Simulation summary

* cubic ordered Ga0.75Al0.25N(110) surface [No. 215], terminated by Ga2N2 over GaAlN2, from the bulk band edges: HSE06 hybrid DFT electron affinity 3.08 eV
* Ca5Ga2Sb6 [Pbam], (010) surface, ending in Sb over Ga, from the bulk band edges: r2SCAN+rVV10 electron affinity 3.49 eV
* monoclinic AgZnNiF6(010) surface [No. 15], terminated by Zn over 2 F and NiF2, from the bulk band edges: r2SCAN+U electron affinity 6.43 eV
* tetragonal Ba3Fe2O6(001) surface [No. 139], terminated by O over Ba, from the bulk band edges: r2SCAN+U electron affinity 1.67 eV